First-principles data

With optB88-vdW//r2SCAN+rVV10, we obtain for the reaction O-H* + Hf(MeCp)2Me2 → O-Hf(MeCp)2Me* + CH4 (Hf(MeCp)2Me2 = dimethylbis(methylcyclopentadienyl)hafnium) at a full inhibitor layer of (dimethylamino)trimethylsilane (bound by SiMe3(NMe2) + H* → SiC3H9* + C2H7N; 2.8 per nm²) on amorphous SiO₂ surface with an OH density of 4.1 nm⁻² (1.45 nm² periodic slab model) (remark: not checked against measurements; from a constrained structure, not a true saddle; one patch of a glass that a learned potential made; the slab has a lower form) an apparent activation energy relative to the separated reactants of 1.49 eV, a barrier height measured from the adsorbed state of 2.37 eV and a ΔE‡ shift of the TS level by the inhibitor (inhibited − uninhibited, best site on each) of 2.27 eV.
With r2SCAN-D4//ωB97X-D3(BJ), we obtain for gaseous Mo(CO)5(OH2) (name: aquapentacarbonylmolybdenum) (remark: not checked against measurements) an IE_v of 8.03 eV, an adiabatic ionisation potential (AIP) of 7.77 eV, an EA_vert of 1.07 eV, an EA_ad (anion is a loosely bound fragment complex) of 1.60 eV and a vertical detachment energy of the anion (weakly bound fragments) of 2.57 eV.
Calculations on F on O's site in HfSiO4 (I41/amd) (charge 0, spin 1/2, about Cs symmetry, nucleus: O with 1 Si at 1.64 Å and 2 Hf at 2.10 to 2.29 Å, 2.85 Å from the atom with the most spin, mean of 2 alike) with HSE06 (remark: this charge is never the stable one) yield an a_iso(¹⁷O) of -47.0 MHz, an anisotropic part b of the ¹⁷O hyperfine interaction (A∥ = a_iso + 2b) of -10.3 MHz, an integrated spin magnetization in the atom's Voronoi volume of 0.075 electrons, a s-projected spin magnetization within the atom's PAW sphere of 0.005 electrons and an atomic p spin population ρp (PAW sphere) of 0.047 electrons.
With r2SCAN+rVV10, we obtain for the reaction B-N + HF → B-F + H-N of one molecule with one B-N bond in amorphous SiBCN (hydrogen content 8 at.%, cell composition Si₂₈B₂₄N₅₄C₈H₁₀) (in the pre-reaction complex at one representative 1.43 Å B–N bond, attacked B coordinated by 3 N, leaving N by 3 B at 111° and 123° to that bond) (remark: the glass is a bond-switching model) a Bader charge on B at the site of attack of 2.26 e, a QTAIM charge of the leaving N atom of -2.26 e, a partial charge (Bader) on the molecule's F of -0.81 e and a Bader charge of the transferred hydrogen of 0.71 e.
Calculations on an isolated pair of neutral P and Re atoms (lowest electronic state found, head-on collision, by centre-of-mass energy) with scalar-relativistic PBE0 (remark: not checked against measurements) yield a r_min(E = 1000 eV) of 0.574 angstrom and a r_min(E = 3000 eV) of 0.4042 angstrom.
With TASK, we obtain for rocksalt LuS (Fm3̄m) (remark: not checked against measurements) a ρλ at constant λ of 9.39 ×10⁻¹⁶ Ω m².
With PBEsol, we obtain for Ti-terminated B1 TiN(111) in contact with fcc aluminum (111) (stack given from the bottom up, maximum strain 3%, parallel close-packed rows) (remark: the same calculation in r2SCAN missed its lab check; an idealized interface) a work of adhesion Wad of the TiN (lower)/Al (upper) interface of 4.29 J m-2.
Calculations on the gas-phase dissociative electron attachment e⁻ + HfMeCl → HfMe + Cl⁻ with PBE0-D3(BJ)//ωB97X-D3(BJ) (remark: not checked against measurements) yield a minimum energy thermochemically required for the reaction at 0 K of 1.68 eV.
Calculations on gaseous Sb(CF3)3 (name: tris(trifluoromethyl)antimony) with ωB97X-D3(BJ) yield a r(Sb-C) (center to ligand) of 2.199 angstrom and a θ(C–Sb–C) of 93 deg.
Calculations on 5-atom Pd nucleus on a Cu(111) substrate (energetically best mounded or standing shape) with r2SCAN+rVV10 yield a shortest Pd-Pd bond length in the cluster of 2.64 angstrom, a minimum distance to surface Cu atoms of 2.47 angstrom, a Bader net charge on the supported cluster (positive = electron-deficient) of -0.64 e, a sum of the Hirshfeld spin moments of the cluster atoms of 0.0 μB and a metal–support adhesion energy of the whole cluster, with the free cluster held in its adsorbed shape (positive if bound) of 9.28 eV.
With transition-state theory on rev-vdW-DF2//r2SCAN+rVV10, we obtain for the reaction OH* + FC6H4NH2 → C6H5FN* + H2O on amorphous HfO₂ surface with an OH density of 6.7 nm⁻² (supercell area 1.19 nm², p_gas = 10 Pa) (remark: not checked against measurements; one patch of a glass that a learned potential made) an EA (Arrhenius) for volatile product desorption at 250 °C of 0.77 eV and a log10[k_des(product) (s⁻¹)] at 250 °C of 9.4.
With PBE0-D3(BJ)//ωB97X-D3(BJ), we obtain for the gas-phase dissociative ionization e⁻ + CFBr2 → CBr2 + F⁺ + 2 e⁻ (remark: not checked against measurements) a minimum energy thermochemically required for the reaction at 0 K of 21.80 eV.
With rev-vdW-DF2, we obtain for NH₃ adlayer on Al-terminated RuAl(100) (periodic surface cell of 1.07 square nanometres) (remark: at best metastable in rev-vdW-DF2; the program warned about an electronic state) a work function at a coverage of 8.4 per nm² of 2.55 eV and an average QTAIM (Bader) charge per adsorbate at 8.4 nm⁻² of -0.27 e.
Calculations on the formation of CH₃* and O* from adsorbed CH₃O on (010)-oriented ScSi with Sc/Si surface termination (Miller indices for c < a < b) with optB88-vdW//rev-vdW-DF2 (remark: the same calculation in rev-vdW-DF2 missed its lab check) yield an activation energy (Ea) relative to the adsorbed reactant state of 1.57 eV.
Calculations on an O atom (of a hydroxyl; neighbours In at 2.18 Å (which has 5 O), In at 2.19 Å (5 O); H at 0.982 Å; 0.98 Å from the defect) at interstitial H (charge +1; as a hydroxyl; nearest metals In at 2.6 Å, In at 2.6 Å, In at 3.0 Å, In at 3.1 Å and In at 3.2 Å) in amorphous phase of In-Ga-Zn-O with 10:1:1 cation stoichiometry with r2SCAN ΔSCF (remark: a learned potential made the glass; includes a lasting rearrangement of the glass; without the cell's charged background, about 0.2 eV higher per unit of positive charge) yield an O 1s core-level binding energy shift relative to the O average in the defect-free film of 1.10 eV.
With HSE06, we obtain for Ca incorporated on the In sublattice (CaIn) in bixbyite In₂O₃ (Ia3̄) (charge 0, spin 1/2, on the In site with 6 O at a mean 2.18 Å, about C1 symmetry, nucleus: In with 6 O at 2.13 to 2.29 Å, 4.83 Å from the atom with the most spin) (remark: a lower, rearranged state exists; the isotropic part lacks core polarization) an isotropic hyperfine coupling constant a_iso for ¹¹⁵In of -46.7 MHz and an axial component of the ¹¹⁵In hyperfine tensor, (A∥ − a_iso)/2 of 1.24 MHz.
With ωB97M-V//ωB97X-D3(BJ), we obtain for the gas-phase dissociation GeH3(SMe)⁺ → GeH2(SMe) + H⁺ (remark: not checked against measurements) a D(0 K) of 8.14 eV.
Calculations on the gas-phase dissociation WO2(OH)2 → WO(OH)2 + O with PBE0-D3(BJ)//ωB97X-D3(BJ) (remark: not checked against measurements) yield a bond dissociation energy (BDE) at 0 K of 7.01 eV.
Calculations on TiCl₄/m-ZrO₂(1̄11) (clean surface) (non-dissociative adsorption, θ = 0.75 nm⁻²) with ωB97M-V//r2SCAN+rVV10 (remark: not checked against measurements) yield an adsorption energy (negative if bound) of -3.29 eV.
Calculations on MnP-type NiSi with rev-vdW-DF2 yield a nearest-neighbour Ni-Ni distance of 2.667 angstrom, a minimum Ni-Si distance of 2.278 angstrom and a nearest-neighbour Si-Si distance of 2.681 angstrom.
With DD-r2SCAN, we obtain for the N interstitial (Nᵢ) in Si (overall spin moment 0 μB when the defect charge is +1, 1 μB when it is 0) (remark: such barriers missed their lab check, and real ones can be far lower) a classical hole capture barrier at charge 0 from the configuration coordinate diagram of 0.28 eV and a ΔEb for h⁺ capture (Marcus), initial charge state 0 of 0.16 eV.
With r2SCAN, we obtain for an O atom (neighbours Ga at 1.88 Å (which has 4 O), In at 2.10 Å (5 O), In at 2.11 Å (4 O); 2.62 Å from the defect) at an O vacancy (charge 0; the missing O was bonded to 4 In; nearest metals In at 1.7 Å, In at 1.9 Å, In at 2.4 Å, In at 2.7 Å and In at 3.5 Å) in amorphous In-Ga-Zn oxide (In:Ga:Zn = 4:1:1) (remark: such values missed their lab check; a learned potential made the glass) a ¹⁷O quadrupole coupling constant (C_Q) of 2.45 MHz and an asymmetry parameter of the nuclear quadrupole interaction of 0.27.
With LAK on r2SCAN geometries, we obtain for an O atom (bonded to 1 In, 1 Ga and 2 Zn; 2.70 Å from the defect) at an O vacancy (charge 0; the missing O was bonded to 1 In, 1 Ga and 2 Zn; nearest metals Zn at 2.1 Å, Ga at 2.2 Å, In at 2.3 Å, Zn at 2.4 Å and Zn at 3.0 Å) in InGaZnO₄ in a low-density amorphous state at 4.75 g/cm³ (remark: such values missed their lab check; a learned potential made the glass) a ¹⁷O quadrupole coupling constant (C_Q) of 2.09 MHz.
Calculations on initially clean Al(110) after adsorption of 2.2 O atoms per nm² (in-plane supercell area: 0.90 nm2) with rev-vdW-DF2//r2SCAN+rVV10 (remark: r2SCAN+rVV10 missed its lab check on level shifts) yield a surface work function of 4.18 eV and a work-function difference, modified minus unmodified surface of -0.08 eV.